Simulation summary

amorphous Al2O3 film surface with an areal OH density of 7.2/nm², reaction O-H* + GeH4 → O-GeH3* + H2, slab cell with a surface area of 1.11 nm²; HSE06-D3(BJ)//r2SCAN+rVV10 (remark: not checked against measurements; one patch of a glass that a learned potential made; other bonds change too; the slab has a lower form); energy of the adsorbed products relative to the separated reactants -0.29 eV; reaction energy between isolated reactants and isolated products -0.19 eV; energy cost of desorbing the volatile by-product 0.10 eV
clean (110) facet of W, reaction Hf(OtBu)4 → C16H35HfO4* + H* (by C-H scission; Hf(OtBu)4 = tetrakis(tert-butoxo)hafnium) at a full inhibitor layer of acetylacetone (enol) (bound by Hacac → C5H7O2* + ½ H2; 2.7 per nm²), less one molecule per cell,, slab cell with a surface area of 1.48 nm²; r2SCAN+rVV10; q_Bader of the reacting W atom at the transition state 0.27 e; q_Bader of the reacting C atom at the transition state -0.25 e; q_Bader of the reacting H atom at the transition state -0.15 e
Si(100)-(2×1) with two Cl per dimer, one on each dimer atom, Ge2H6 adsorbed, 1.18 nm² surface unit cell, gas-phase pressure of 10 Pa; transition-state theory on rev-vdW-DF2//r2SCAN+rVV10 (remark: not checked against measurements); log10 of the equilibrium fractional coverage by the intact molecule at 250 °C, ignoring reactions -9.9
AlH2(CH3CH(CH3)O) adsorption on Al-terminated Al3Ti(110); detailed balance with unit sticking on RPBE//rev-vdW-DF2 (remark: the same calculation in rev-vdW-DF2 missed its lab check on binding energies); log10(k_des/s⁻¹) at 200 °C 2.3; log10(k_des/s⁻¹) at 300 °C 5.1; log10(k_des/s⁻¹) at 400 °C 7.0
O3 adsorbed on hydroxylated monoclinic HfO2(-111), with 2.3 terminal OH and 2.3 bridging OH per nm², coverage 0.76 per nm², intact; r2SCAN+rVV10; distortion energy of the surface on adsorption 0.21 eV; E_def(adsorbate) 0.07 eV; interaction energy of the deformed adsorbate and surface -1.25 eV; dispersion component of the adsorption energy from the nonlocal correlation functional -0.24 eV; ΔZPE of adsorption 0.06 eV; ω_max of the adsorbate (harmonic) 1165 cm-1
near-interfacial V_O in an amorphous Al2O3/InGa3Zn2O8 bilayer, both layers amorphous, 1.1 Å into the amorphous InGa3Zn2O8 from interface 1, total charge +2, reaction: H in the O vacancy + H on a nearby anion → the vacancy + H2; DFT (r2SCAN) (remark: one path at one site in one model; not checked against measurements); activation energy of the reverse reaction 0.64 eV
wurtzite Al0.67Sc0.33N with Zn on 6.25% of the cation sites and compensating vacancies on 2.08% of the N sites, stress-free, one quasi-random Al29Sc16Zn3N47 cell, single domain; DFT (LDA) (remark: the same calculation in r2SCAN+rVV10 missed its lab check); piezoelectric modulus d33 33.2 pm/V; piezoelectric modulus d31 -11.8 pm/V; piezoelectric modulus d15 -3.1 pm/V; substrate-clamped piezoelectric response d33,f along c 15.79 pm/V
gaseous MoH2, name: molybdenum dihydride; binary-encounter-Bethe (BEB) theory on Hartree-Fock orbitals with an ωB97M-V threshold (remark: not checked against measurements; Hartree-Fock's electronic state may differ from DFT's); total EI cross section (10 eV) 0.223 Å²; total EI cross section (12 eV) 0.786 Å²; total EI cross section (15 eV) 2.14 Å²; total EI cross section (20 eV) 3.85 Å²; total EI cross section (30 eV) 5.67 Å²; total EI cross section (50 eV) 6.69 Å²
clean (0001) facet of Ru, MoCl5 adsorbed on a full inhibitor layer of ethanol (bound by EtOH → C2H5O* + ½ H2; 5.7 per nm²), 1.57 nm² surface unit cell, gas-phase pressure of 10 Pa; transition-state theory on rev-vdW-DF2//r2SCAN+rVV10 (remark: not checked against measurements; it binds more strongly between the inhibitors; the adsorbed precursor is ionized, so this holds only at about one per cell; with estimated vibrations); log10 of the equilibrium fractional coverage by the intact molecule at 400 °C, ignoring reactions -3.1
α-quartz GeO2, lithium interstitial defect; DD-RSH-CAM (remark: a lower state may be missing; a further charge may be stable; this method missed its lab check); highest thermodynamically stable charge state 1 e; lowest stable defect charge state 0.00 e
first intermediate in the aqueous cleavage of the Si-N bond of Si(SiH3)(NH2)2-NHSiH3 (a cluster model of silicon-rich nitride) by HF, 3 further explicit waters, etchant at 1 mol/L, associative path; at this point: adduct; ωB97M-V/SMD//B3LYP-D4; Si-N Wiberg bond order (bond to the leaving group) 0.77; net atomic charge of the silicon centre from intrinsic atomic orbitals 1.42 e; IAO partial charge of the leaving nitrogen atom -1.17 e; WBI(Si–F, new bond) 0.43
wurtzite ZnO, vacant oxygen site, charge +2, atom: O with 4 Zn at 1.90 to 2.01 Å, 3.2 Å from the defect; r2SCAN ΔSCF (remark: such values missed their lab check); ΔE_B(O 1s) relative to the perfect crystal 0.99 eV; initial-state contribution to the O 1s core-level shift relative to the perfect crystal 1.03 eV; final-state contribution to the O 1s core-level shift relative to the perfect crystal -0.04 eV